Computed values

cubic NiAl (110)/SnSe (100) [Pnma] interface
functional: r²SCAN+rVV10
shortest interatomic distance across the interface: 2.55 Å
interface dipole potential: 0.64 eV

cubic NiMnSb (100)/monoclinic Ag2SiS3 (001) interface
functional: r²SCAN+rVV10
remark: this method failed a lab check: work of separation
ideal work of separation (W_sep): 1.62 J m⁻²

Si(001)/TiN(001) heterointerface with P atoms occupying Si sites, 1.35×10¹⁴ per cm²
functional: r2SCAN
remark: an idealized interface; this method failed its lab check
energy difference ΔE for Si-site substitution in bulk-like Si, measured from the main interface site: 1.46 eV
energy at the substitutional site in the seventh Si atomic layer relative to the main interface site: 1.32 eV
dopant energy on the Si lattice site in the third Si atomic layer from the interface, relative to the primary interface site: 0.80 eV
total energy with the impurity replacing Si in the first atomic layer of Si minus that with it at the main interface site: 0.00 eV

cubic Lu2O3 (110)/cubic ZnSe (110) junction
functional: r²SCAN+rVV10 with HSE06 band edges
valence band offset (Lu2O3 relative to ZnSe): -1.38 eV
conduction band offset (Lu2O3 relative to ZnSe): 1.99 eV

Al0.625Ga0.375As0.5P0.375Sb0.125/ZnS0.3125Se0.5625Te0.125, coherently strained to (110)-oriented GaAs
functional: HSE06 + spin-orbit coupling
valence band offset (Al0.625Ga0.375As0.5P0.375Sb0.125 relative to ZnS0.3125Se0.5625Te0.125): 0.559 eV
calculated band gap of Al0.625Ga0.375As0.5P0.375Sb0.125: 1.767 eV
calculated band gap of ZnS0.3125Se0.5625Te0.125: 2.113 eV

ZrGa–ZnTe (001) interface
functional: r²SCAN with HSE06 band edges
remark: this method failed its lab check
electron barrier height: 1.45 eV
hole barrier height: 0.51 eV

rhombohedral SrSn2As2 (0001)/orthorhombic BiF3 (100) interface
functional: r²SCAN+rVV10
remark: this method failed a lab check: work of separation
ideal work of separation (W_sep): 0.37 J m⁻²

antifluorite Be2C (111)/rhombohedral KErS2 (0001) junction
functional: r²SCAN+rVV10 with HSE06 band edges
remark: 4f levels left out
valence band offset (Be2C relative to KErS2): -1.11 eV
conduction band offset (Be2C relative to KErS2): -2.40 eV

hexagonal Co (0001)/antiperovskite Ti3InN (100) interface
functional: r²SCAN+rVV10
ideal work of separation (W_sep): 3.74 J m⁻²
shortest interatomic distance across the interface: 2.03 Å
CPD: 1.44 eV

β-Ta2N (0001)/CsCl-type NdZn (111) interface
functional: r²SCAN+rVV10
ideal work of separation (W_sep): 3.33 J m⁻²
shortest interatomic distance across the interface: 2.71 Å
CPD: 1.35 eV

Al in place of Ge at the interface of GeO2 on Ge(001), 1.55×10¹⁴ per cm²
functional: r2SCAN
remark: a nearly equal site gives another shift; energies inside the insulator are largely the cost of charging the slab; a lone dopant may differ; an idealized interface; this method failed its lab check
energy difference ΔE for Ge-site substitution in bulk-like Ge, measured from the main interface site: 2.78 eV
substitutional dopant energy in the sixth germanium atomic layer from the interface, referenced to the primary interface site: 2.73 eV
dopant energy on the Ge lattice site in the third Ge atomic layer from the interface, relative to the primary interface site: 2.74 eV
total energy with the impurity replacing Ge in the first atomic layer of Ge minus that with it at the main interface site: 0.53 eV
site preference energy for Ge substitution in the interface, measured from the main interface site: 0.00 eV
energy for Ge-site substitution in the GeO2 interior with respect to the main interfacial site: 0.76 eV

Sn–N-terminated diamond (001) interface
functional: r2SCAN
specific interfacial energy: 3.61 J m⁻²